Simulation summary

According to HSE06, ZrSn₃TeSe₇ (Pm, monoclinic) (remark: doubtful: it includes the strain energy of another functional's geometry) has an energy of mixing from ZrSn3Se8 and ZrSn3Te8 in the P2/m structure of 3.122 meV/atom.